First-principles data

Q: What does HISS give for a •N≡Ga3 dangling bond with an added F, near the interface of Si3N4 on polar-face GaN (1.0 Å from the Si3N4/N-face GaN(000-1) interface (interface 2), on the GaN side) (remark: one site in one model; a lower structure may be missing; the passivant doesn't stay bonded at the defect; the defect moves or rebonds away from this site; a nearby site is lower; a lower state of another sort isn't counted; its depth differs with its charge; the same calculation in HSE06 missed its lab check)?
A: The thermodynamic charge-state transition energy (0/-1) from the valence band top of GaN is 1.24 eV.

Q: What does HISS give for V_N with H added near the fully strained Al0.25Ga0.75N/GaN(0001) interface (1.6 Å into the Al0.25Ga0.75N from interface 2, the N face, (000-1), of GaN against Al0.25Ga0.75N) (remark: one site in one model; a metastable level in HSE06; the passivant doesn't stay bonded at the defect; the same calculation in HSE06 missed its lab check)?
A: The thermodynamic charge-state transition energy (+2/+1) from the valence band top of GaN is 2.91 eV.

Task: estimate the HISS result for a dangling bond on a Ga atom bonded to three N, with Cl added, near the interface of SiO2 on GaN(1-100) (in the GaN, 0.6 Å away from interface 1) (remark: one site in one model; a lower structure may be missing; the passivant also bonds to other atoms; its depth differs with its charge; the same calculation in HSE06 missed its lab check).
Answer: thermodynamic charge-state transition energy (+2/0) from the valence band top of GaN 0.54 eV

Task: estimate the HSE result for an O interstitial near the Al2SiO5/GaN(0001) interface (3.1 Å into the amorphous Al2SiO5 from interface 2, the N face, (000-1), of GaN against Al2SiO5, bonded to 1 Al + 1 O at charge +1, bonded to 1 Al + 1 Si at charge -2) (remark: one site in one model; a metastable level; the defect moves or rebonds away from this site; this method missed its lab check).
Answer: thermodynamic charge-state transition energy (0/-1) from the valence band top of GaN 2.12 eV, trap level (0/-1) below E_C of GaN 1.09 eV, 0/-1 trap level above the valence band edge of amorphous Al2SiO5 3.02 eV and (0/-1) charge transition level below the CBM of amorphous Al2SiO5 2.70 eV

Q: What does HISS give for a •N≡Ga3 dangling bond with an added F, near the interface of Al2O3 on GaN(0001) (1.3 Å from the Al2O3/N-face GaN(000-1) interface (interface 2), on the GaN side) (remark: one site in one model; a lower structure may be missing; the passivant doesn't stay bonded at the defect; the defect moves or rebonds away from this site; its depth differs with its charge; the same calculation in HSE06 missed its lab check)?
A: The thermodynamic charge-state transition energy (-1/-2) from the valence band top of GaN is 2.47 eV.